Simulation summary

- initially bare anatase TiO2(101), after adsorbing 7.8 HCl per nm², 1.16 nm² cell: r²SCAN+rVV10 (remark: a rebuilt layer, which a real surface needn't reach; from a provisional projection) mean ICOHP per H–O bond, added H with 1 O neighbours -9.05 eV, mean H-O bond order (ICOBI) for added H bonded to 1 O 0.73
- HBr-dosed m-WO3(001), initially clean, at an uptake of 0.9 HBr nm⁻², 1.08 nm² surface cell: r²SCAN+rVV10 (remark: from a provisional projection) mean ICOHP per H–O bond, added H with 1 O neighbours -8.06 eV, mean H-O bond order (ICOBI) for added H bonded to 1 O 0.62